First-principles data

| formula | case | method | remark | initial-state O 1s binding energy relative to the average for oxygen in the defect-free film [eV] | O 1s binding energy shift in the initial-state approximation, relative to the same atom without the defect [eV] |
|---|---|---|---|---|---|
| low-density amorphous InGaZnO4 (5.53 g/cm³) | O atom (bonded to 1 Ga and 2 Zn; 3.28 Å from the defect) at an O vacancy (charge +2; the missing O was bonded to 1 Ga and 2 Zn; nearest metals Zn at 2.2 Å, Ga at 2.3 Å, Zn at 2.5 Å, Zn at 3.1 Å and Ga at 3.7 Å) | r²SCAN | not checked against measurements; a learned potential made the glass; without the cell's charged background, about 0.2 eV higher per unit of positive charge; with the core hole its sign may differ | -0.37 | 0.09 |